Computed values

Within B3LYP-D4/C-PCM with no outer waters, aqueous [Zn(C3H4N2)(H2O)5]²⁺ (octahedral, singlet, ligand bound by 1 ring N, protonated at ring N; ligand, in any protonation state: pyrazole) is found to have a bond distance between the zinc centre and the N donor in the ligand ring of 2.067 Å, a shortest Zn–O_w bond distance of 2.135 Å and a longest Zn–water bond distance of 2.177 Å.